Calculated properties

We ran revPBE0 on trigonal In2AlPAs2 [P3m1, trigonal] (pressurized to 3 GPa) and found that its theoretical band gap is 2.1 eV.
We ran DFT-r2SCAN on Hf4C2AsSe [P-6m2] (-2.25% biaxial strain in the (0001) plane) and found that its strain normal to the (0001) plane is 1.591 %.